First-principles data

Compound & System & Method & Remark & Mean net Bader charge on the cations of cation layer 1 [e] & Mean net Bader charge on the cations of cation layer 2 [e] & Mean net Bader charge on the cations of cation layer 3 [e] & Mean net Bader charge on the cations of cation layer 4 [e] & Mean net Bader charge on the cations of cation layer 5 [e] & Mean net Bader charge on the cations of cation layer 6 [e] \\
\hline
wurtzite-type ZnO(0001) capacitor with Ti-terminated TiC(111) electrodes at zero bias & 8 cation planes thick, rock-salt TiC strained to fit the film, single domain, planes counted from the interface that the polarization points away from & r2SCAN+rVV10 & not checked against measurements; the electrode is strained by up to 5.7%; an interface reacted & 1.23 & 1.24 & 1.26 & 1.26 & 1.26 & 1.27 \\
a shorted capacitor of wurtzite AlN (0001) between Pt(111) electrodes & 8 cation planes thick, fcc Pt strained to fit the film, abrupt single-domain model, with 1 N added for each outermost cation at its top interface, polarized toward the top interface, planes counted from the interface that the polarization points away from & r2SCAN+rVV10 & not checked against measurements; an electrode reconstructed & 2.40 & 2.40 & 2.40 & 2.40 & 2.40 & 2.40 \\
wurtzite Al₀.₆₇Sc₀.₃₃N(0001) capacitor with short-circuited Pt(111) electrodes & 8 cation planes thick, ordered alloy with zigzag chains of the rarer cation, fcc Pt strained to fit the film, single domain, with In in place of all the outermost cations at its top interface, polarized toward the top interface, planes counted from the interface that the polarization points away from & r2SCAN+rVV10 & not checked against measurements & 2.23 & 2.22 & 2.22 & 2.23 & 2.23 & 2.22 \\
wurtzite-type Ga₀.₆₇Sc₀.₃₃N(0001) capacitor with Si-terminated NiSi₂(111) electrodes at zero bias & 8 cation planes thick, ordered alloy with zigzag chains of the rarer cation, fluorite-type NiSi2 strained to fit the film, abrupt single-domain model, planes counted from the interface that the polarization points away from & r2SCAN+rVV10 & not checked against measurements & 1.69 & 1.70 & 1.70 & 1.70 & 1.70 & 1.69 \\
short-circuited Cr/PbZr₀.₅Ti₀.₅O₃/Cr heterostructure (tetragonal P4mm film, all layers (001)-oriented) & 16 cation planes thick, ending in (Zr,Ti)O2 below and PbO above, ordered alloy, bcc Cr strained to fit the film, abrupt single-domain model, polarized away from the top interface, planes counted from the interface that the polarization points away from & r2SCAN+rVV10 & not checked against measurements & 1.21 & 2.44 & 1.39 & 2.45 & 1.40 & 2.46 \\
w-AlN(0001) parallel-plate capacitor (CoAl(110) plates, shorted, V = 0) & 8 cation planes thick, CsCl-type CoAl strained to fit the film, abrupt single-domain model, polarized from bottom to top, with one N vacancy in the outermost layer at the top interface, one per 42 Å², neutral cell, planes counted from the interface that the polarization points away from & r2SCAN+rVV10 & not checked against measurements & 2.39 & 2.40 & 2.40 & 2.40 & 2.40 & 2.40 \\
MFM capacitor at 0 V (ferroelectric: Pca21 Hf₀.₅Zr₀.₅O₂ (111), both electrodes: Rh (111)) & 6 cation planes thick, ordered alloy, fcc Rh strained to fit the film, abrupt single-domain model, polarization counted from cubic fluorite, with 1/2 O added and 1/2 H added for each outermost cation at its top interface, polarized away from the top interface, planes counted from the interface that the polarization points away from & r2SCAN+rVV10 & not checked against measurements & 2.66 & 2.67 & 2.67 & 2.67 & 2.67 & 2.54 \\